Calculated properties

formula  case  theory  remark  result
α-cristobalite SiO2(101) with 4.9 single silanols per nm²  band of the O-H stretch of weakly hydrogen-bonded OH bonded to Si (the higher in wavenumber of 2 such; 3 modes per cell) at the reacting site before the step O-H* + Hf(OMe)4 → O-Hf(OMe)3* + MeOH, 1.6 nm² cell  DFT-PBEsol  not checked against measurements  infrared intensity (per cell, field normal to the surface) 4.0 km/mol
amorphous In-Ga-Zn-O (In:Ga:Zn = 3:1:1)  O atom (bonded to 3 In and 1 Ga; 2.49 Å from the defect) at an O vacancy holding two H (charge 0; as two H on metals; the missing O was bonded to 3 In and 1 Zn; nearest metals In at 2.1 Å, In at 2.1 Å, Zn at 2.3 Å, In at 2.5 Å and Zn at 2.9 Å)  LAK on r2SCAN geometries  such values missed their lab check; a learned potential made the glass  quadrupole coupling C_Q of ¹⁷O 1.67 MHz
clean Rh(111) surface  band of the Rh-F stretch of F bonded to Mo and Rh (mixed with the skeletal bend at Mo bonded to five F and three Rh; 2 modes per cell) at the reacting site after the step MoF6 → MoF5* + F*, 1.0 nm² surface cell  DFT-PBEsol  such values missed their lab check in r2SCAN+rVV10; the product may have lower forms  harmonic wavenumber (intensity-weighted mean) 310 cm-1
amorphous ternary oxide containing indium and zinc in a mole ratio of 5 to 1  In atom (neighbours O at 2.10, 2.11, 2.20 and 2.21 Å; H at 1.83 Å; nearest metal Zn at 3.18 Å; 1.83 Å from the defect) at two interstitial H from a split H2 (charge 0; as one H on metal and a hydroxyl; the metals nearest to either H are In at 1.8 Å, Zn at 2.3 Å, Zn at 2.4 Å, In at 2.8 Å and In at 2.8 Å)  LAK ΔSCF on r2SCAN geometries  not checked against measurements; a learned potential made the glass  core-level In 3d binding-energy shift (relative to its element's mean in the defect-free film) -0.44 eV